DFT results

Calculations on Se_Al in Rh2O3(II)-type aluminium oxide (sublattice concentration 1/16) with HISS yield a calculated largest energy gap near the Fermi level of 2.925 eV, a calculated E_gap (HOMO-LUMO) of 2.925 eV, a total magnetization of the cell of 1 Bohr magnetons and a largest atomic spin magnetic moment of 0.310 Bohr magnetons. Experiment gives undoped Al2O3 (phase not stated) a band gap of 9.1 eV (single crystal, from linear temperature dependence to 0 K, VUV reflectance).

With LDA, we obtain for Li4Cd4TiAg (P4/m) a density of states within about 0.4 eV of the Fermi energy of 0.573 states/eV per atom.

Calculations on Rh1 Sn1(10-10) surface (P63/mmc) (slab thickness = 10.1 Å) with r2SCAN+SOC (remark: doubtful) yield a density of states within about 0.2 eV of the Fermi energy of 0.303 states/eV per atom.

Calculations on the (110) surface of HfTiSe4 (Imma) (5.2 Å film) with vdW-DF-cx yield an electron affinity (EA) of 4.75 eV.

With r²SCAN, we obtain for the (100) surface of Sr4CaS5 (I4/mmm) (4.2 Å film) a surface energy per unit area of 0.78 J/m².

Calculations on Mn_Ti in C15 TiCr2 (sublattice concentration 1/8) with r²SCAN yield a density of states within about 0.4 eV of the Fermi energy of 0.702 states/eV per atom, a spin polarisation in the vicinity of the Fermi level of 19.40 %, a total magnetization of the cell of 2.409 Bohr magnetons and a largest atomic spin magnetic moment of 3.430 Bohr magnetons.

With optB86b-vdW, we obtain for Bi1 S3 Sc1(100) surface (P21/m) (slab thickness = 18.3 Å) an ionization energy of 6.63 eV.

Calculations on a neutral In vacancy in InGa3Se2S2 (P-3m1) (48-atom cell, from the pure elements) with r2SCAN+rVV10 (remark: doubtful: it includes the strain energy of another functional's geometry) yield an energy of formation of 3.12 eV.